amorphous In-Ga oxide (In:Ga = 1:5), 12 In atoms, defect-free, quenched sample 5
functional: r²SCAN with semicore states
remark: such values missed their lab check, which had only other elements; a learned potential made the glass
mean absolute ¹¹⁵In quadrupolar coupling constant C_Q over all sites: 260 MHz
mean absolute ¹¹⁵In C_Q of the 5 InO5 sites: 241 MHz
mean absolute ¹¹⁵In C_Q of the 7 InO6 sites: 275 MHz

indium zinc oxide (amorphous, 1 In per 3 Zn), in the absence of defects
functional: LAK on r²SCAN geometries
remark: such values missed their lab check, which had only other elements; a learned potential made the glass
average magnitude of the ¹¹⁵In quadrupole coupling constant C_Q (mean of 7 melt-quenched structures): 187 MHz
minimum over 7 quenched structures of the average absolute quadrupolar coupling C_Q for ¹¹⁵In: 178 MHz
average absolute indium-115 quadrupole coupling constant C_Q (largest of 7 quenched samples): 198 MHz
1σ spread in mean magnitude of C_Q for ¹¹⁵In between 7 independently quenched samples: 8 MHz

amorphous In-Zn oxide (In:Zn = 2:1), 48 In atoms, defect-free, quenched sample 5
functional: LAK on r²SCAN geometries
remark: such values missed their lab check, which had only other elements; a learned potential made the glass
mean absolute ¹¹⁵In quadrupolar coupling constant C_Q over all sites: 186 MHz
mean absolute ¹¹⁵In C_Q of the 21 InO5 sites: 200 MHz
mean absolute ¹¹⁵In C_Q of the 26 InO6 sites: 166 MHz

In-Ga-Zn oxide (amorphous, 1:4:1 metal atomic ratio), 12 In atoms, quenched sample no. 3, free of defects
functional: r²SCAN with semicore states
remark: such values missed their lab check, which had only other elements; a learned potential made the glass
mean absolute ¹¹⁵In quadrupolar coupling constant C_Q over all sites: 225 MHz
mean absolute ¹¹⁵In C_Q of the 8 InO5 sites: 266 MHz
mean absolute ¹¹⁵In C_Q of the 4 InO6 sites: 142 MHz